Sb on N's site in wurtzite AlN [P63mc] (charge +3, spin 3/2, about C3v symmetry, nucleus: Al with 4 N at 1.85 to 1.91 Å, 4.93 Å from the atom with the most spin, mean of 6 alike) was studied in PBEsol on HSE06 geometries (remark: the ground state is unsure; the isotropic part lacks core polarization), where its isotropic component of the aluminum-27 hyperfine interaction equals 2.71 MHz and its ²⁷Al anisotropic hyperfine constant b (A∥ = a + 2b) equals 0.75 MHz.